(100)-oriented Si0.5Ge0.5 with a 2×1 surface whose dimer atoms each carry one H, etch step (*Ge)(*Si)(*SiH)GeH + HCl(g) → (*Si)(*SiH)GeHCl + *GeH (HCl breaking the Ge-Ge back bond), Ge bound before reaction to one H (1.54 Å), two Si (2.40 and 2.46 Å) and another Ge (2.44 Å), of which the 2.44 Å bond breaks, 1.22 nm² in-plane cell; r2SCAN+rVV10 (remark: not checked against measurements; one random arrangement of the alloy); reactant adsorption energy (negative if bound) -0.20 eV; relative energy of the product (separated reactants = 0) 0.25 eV
amorphous oxide with a metal composition of In:Ga:Zn = 3:2:1, Ga atom (neighbours O at 1.87, 1.89, 1.92, 1.94 and 2.02 Å; nearest metal Ga at 3.05 Å; 2.59 Å from the defect) at interstitial H (charge +1; as a hydroxyl; nearest metals Ga at 2.4 Å, Ga at 2.6 Å, Ga at 2.6 Å, In at 2.6 Å and In at 2.9 Å); HSE06 on r2SCAN geometries (remark: such values missed their lab check; a learned potential made the glass); C_Q (e²qQ/h) of ⁷¹Ga 26.6 MHz; asymmetry parameter of the nuclear quadrupole interaction 0.23
bare Al(111), ordered monolayer of the alkyne C12H5F17 (R-C≡CH → RCC* + ½ H2, R = 1H,1H,2H,2H-perfluorodecyl), 3.63 molecules per nm², 1 per cell; BEEF-vdW on rev-vdW-DF2 geometries (remark: this kind of calculation missed its lab check; such changes were mostly too negative; a thicker slab binds a little more weakly); ΔΦ 0.59 eV
non-crystalline In-Zn oxide of metal composition In:Zn = 1:5, O atom (bonded to 1 In and 3 Zn at 1.96 to 2.11 Å), sample 3, generated by quenching, no defect introduced; LAK on r2SCAN geometries (remark: such values missed their lab check; a learned potential made the glass); ¹⁷O quadrupole coupling C_Q (eQV_zz/h) -2.52 MHz
monoclinic HfO2 in P2_1/c, #14, La_Hf-C_O associate, O site with 4 Hf ligands, mean bond length 2.20 Å, net spin moment 0 μB when the charge is -1 and 1 μB when it is -2, metastable geometry at charge -2; r²SCAN (remark: a lower electronic state was found; the host also self-traps holes; such values missed their lab check); emission FWHM at 0 K for hole capture in charge state -2 0.42 eV
W(CH3)6/CH3CH2OH process for W, W(CH3)6(g) + 3 CH3CH2OH(g) → W(s) + 3 CH3CHO(g) + 6 CH4(g); ωB97M(2) with measured sublimation enthalpies (remark: the same calculation in ωB97M-V missed its lab check); enthalpy change of the reaction at 298 K -4.92 eV
InN(11-20) surface without adsorbates, reaction H2O(g) → OH* + H* (dissociative adsorption; OH goes to the In atom and H to the N atom) at two bonded surface atoms (bare In and bare N), lateral cell area of 1.40 nm²; transition-state theory on RPBE//r2SCAN+rVV10 (remark: r2SCAN+rVV10 missed its lab check on barriers; a higher saddle may lie on the way); log10 r (r in s⁻¹ per free site), from the gas phase at 1 Torr and 550 °C 2.5; log10 r (r in s⁻¹ per free site), from the gas phase at 1 Torr and 700 °C 2.6; lg(k/s⁻¹), adsorbed state → TS, at 400 °C 7.8; lg(k/s⁻¹), adsorbed state → TS, at 550 °C 8.9; lg(k/s⁻¹), adsorbed state → TS, at 700 °C 9.6
CoSi in P213, P trapped at a vacancy of Si, P next to 7 Co and 6 Si; r²SCAN (remark: rough, from a coarse k-mesh); relaxation volume -0.6 Å3
dissociation of adsorbed WCl6 into adsorbed WCl5 and Cl on W-covered, Si-terminated tetragonal WSi2(112) (18.5 W nm⁻²), lateral cell area: 1.24 nm²; RPBE//rev-vdW-DF2 (remark: the layer is metastable; only an estimate, as no saddle converged; the clean surface's value is doubtful; it binds differently on the clean surface); ΔETS relative to the clean surface (gas-phase reference for both) -2.63 eV
zinc-blende ZnSe in F-43m, #216, Pd_Zn defect; HSE; most positive thermodynamically stable charge state 1 e; lowest stable charge state -1 e
gaseous BCl(OH)2, name: chlorodihydroxyborane; binary-encounter-Bethe (BEB) theory on Hartree-Fock orbitals with an ωB97M-V threshold (remark: this method missed its lab check); maximum total electron-impact ionization cross section 7.66 Å²
transition state for the gas-phase protolysis reaction Ti(OH)2F2 + H2O → Ti(OH)3F + HF, on the singlet potential energy surface; ωB97X-D3(BJ); r(H–F) for the bond being formed 1.13 Å; MBO of the forming H–F bond 0.50
bare Ru(0001), band of the antisymmetric deformation of CH3 bonded to N (mixed with the umbrella of CH3 bonded to N; the higher in wavenumber of 2 such; 2 modes per cell) at the reacting site after the step SiMe3* → SiMe2* + Me* (earlier: SiMe3(NMe2) dissociates at its bond to NMe2), 1.0 nm² cell; rev-vdW-DF2 (remark: not checked against measurements; the product may have lower forms); IR intensity per cell with the field normal to the surface 3.7 km/mol
originally adsorbate-free Si(111) in the (2×2) adatom/rest-atom reconstruction, with 15.6 Br nm⁻² added by adsorption, A = 1.53 nm² per surface cell; r2SCAN+rVV10 (remark: a rebuilt layer, which a real surface needn't reach; from a provisional projection); ICOHP prior to modification, averaged over the intact Si–Si back bonds of a lifted surface Si that ends up bound to 2 added Br -4.28 eV; average ICOHP of the intact back bonds to Si after modification, for a lifted surface Si atom bonded to 2 added Br -5.02 eV
α-cristobalite SiO2(101) with 4.9 single silanols per nm², reaction Zr-O-H* + ZrCl4 → Zr-O-ZrCl3* + HCl (next cycle's ligand exchange; following O-H* + ZrCl4 → O-ZrCl3* + HCl and then O-ZrCl3* + H2O → O-ZrCl2(OH)* + HCl and then O-ZrCl2(OH)* + H2O → O-ZrCl(OH)2* + HCl and then O-ZrCl(OH)2* + H2O → O-Zr(OH)3* + HCl; the grafted Zr is bonded to one O and one OH of the surface), 1.63 nm² cell; rev-vdW-DF2//r2SCAN+rVV10 (remark: not checked against measurements); reactant adsorption energy (negative if bound) -1.67 eV; reaction energy from separated reactants to separated products -0.37 eV; E_rxn at the preferred site among those considered (non-interacting reactants to non-interacting products) -0.62 eV; reaction energy ΔEr before product desorption, referenced to the separated reactants -0.68 eV; energy change on desorption of the product molecule (adsorbed → gas) 0.31 eV
gaseous HfCp2(OMe)2, name: bis(cyclopentadienyl)dimethoxohafnium; G0W0@ωB97X-D3(BJ)//ωB97X-D3(BJ) (remark: not checked against measurements); vertical ionization energy from occupied level 13 (counted from the HOMO, degenerate levels as one) 14.9 eV; vertical ionization energy from occupied level 14 (counted from the HOMO, degenerate levels as one) 17.5 eV; vertical ionization energy from occupied level 15 (counted from the HOMO, degenerate levels as one) 18.0 eV; vertical ionization energy from occupied level 16 (counted from the HOMO, degenerate levels as one) 21.2 eV; vertical ionization energy from occupied level 17 (counted from the HOMO, degenerate levels as one) 22.5 eV; vertical ionization energy from occupied level 18 (counted from the HOMO, degenerate levels as one) 27.0 eV
(0001) face of 4H-SiC with each surface silicon capped by a single OH group, band of the Si-O stretch of OH bonded to Si (the lower in wavenumber of 2 such; 10 modes per cell) at the reacting site before the step O-H* + HfCl4 → O-HfCl3* + HCl, A_cell = 1.0 nm²; rev-vdW-DF2 (remark: not checked against measurements; an idealized termination); IR intensity per cell with the field normal to the surface 0.6 km/mol
C in place of Si at the coincidence heterointerface of tetragonal MoSi2(110) and O-terminated trigonal α-quartz SiO2(0001), solute on an Si site, 1.6 Å from the interface, 1.59 nm²/solute, 9:7 matched surface cells, rotated 19°, SiO2 strained by 4.4%/4%; r²SCAN (remark: not checked against measurements; an idealized interface, with no sites tried inside the SiO2; the partner has distorted; the solute relaxes over 1 Å off that site); segregation energy E_seg (zero: solute substituting in bulk MoSi2, negative: bound) -1.21 eV
B4 ZnO, N_i defect, orientation-averaged, defect charge +1, spin moment 2 μB, concentration 1·10²⁰ cm⁻³, neglecting scattering by free electrons and holes; PBEsol (partly with r2SCAN force constants) + T-matrix and Boltzmann transport (remark: the same calculation in r2SCAN missed its lab check on dopants that give free carriers; the defect's scattering is probably a little low; leaves out scattering by the defect's spin or reorientation; from a small supercell, whose images affect the defect strongly); 300 K lattice thermal conductivity with phonon MFPs boundary-limited to 20 nm 8.77 W/m-K; 300 K lattice thermal conductivity with phonon MFPs boundary-limited to 100 nm 16.0 W/m-K; 300 K lattice thermal conductivity with phonon MFPs boundary-limited to 1000 nm 25.7 W/m-K
amorphous In-Zn oxide (In:Zn = 5:1), In atom (bonded to 5 O; 3.82 Å from the defect) at an O vacancy (charge +2; the missing O was bonded to 1 In and 2 Zn; nearest metals Zn at 2.0 Å, Zn at 2.1 Å, In at 2.3 Å, Zn at 3.2 Å and In at 3.6 Å); LAK on r2SCAN geometries (remark: such values missed their lab check, which had only other elements; a learned potential made the glass); ¹¹⁵In quadrupole coupling C_Q (eQV_zz/h) -174 MHz
gaseous isoprene, name: 2-methyl-1,3-butadiene; G0W0@ωB97X-D3(BJ)//ωB97X-D3(BJ); vertical ionization energy from occupied level 1 (counted from the HOMO, degenerate levels as one) 9.0 eV; vertical ionization energy from occupied level 2 (counted from the HOMO, degenerate levels as one) 11.2 eV; vertical ionization energy from occupied level 3 (counted from the HOMO, degenerate levels as one) 12.2 eV; vertical ionization energy from occupied level 4 (counted from the HOMO, degenerate levels as one) 13.3 eV; vertical ionization energy from occupied level 5 (counted from the HOMO, degenerate levels as one) 13.7 eV; vertical ionization energy from occupied level 6 (counted from the HOMO, degenerate levels as one) 14.1 eV
TaSi2 in P6_222, #180, C bound to the Si vacancy, C coordinated by 5 Si and 5 Ta; RPBE on rescaled r2SCAN geometries (remark: not checked against measurements); interstitial C–vacancy binding energy without zero-point correction (positive = attractive) 1.82 eV; trapping energy of interstitial carbon at the vacancy (positive if trapping is favourable, including r2SCAN zero-point energy) 1.91 eV
vitreous MgAl2O4, one triplet O2 molecule, site of lowest insertion energy in one supercell, nearest atom of the unperturbed glass 2.6 Å from its center, tightest contact O–Mg 2.45 Å, thermal motion neglected; r2SCAN+rVV10 (remark: a learned potential made the glass; the search can miss sites where the gas takes an electron or reacts); highest harmonic vibrational wavenumber of the guest in the rigid glass 1600 cm^-1; 2nd highest harmonic frequency from the guest-only partial Hessian 220 cm^-1; 3rd highest harmonic frequency of the guest (host atoms fixed) 190 cm^-1; 4th largest harmonic wavenumber of the guest species with the host immobilized 180 cm^-1; 5th largest harmonic wavenumber of the guest species with the host immobilized 110 cm^-1; 6th largest harmonic wavenumber of the guest species with the host immobilized 70 cm^-1
clean GaAs(110), etch step *GaBr + HBr(g) → *GaBr-Br + H (on 1 As), where Br is shared with Ga (HBr splitting its H-Br bond; once the site has reacted with 1 HBr), 1.35 nm² slab model; r2SCAN+rVV10 (remark: the molecule first splits at other atoms; the saddle covers only a later part of the step); Ga-Br distance at the transition state (a bond that the reaction forms) 2.89 Å; scissile Br–H bond length in the transition structure 3.07 Å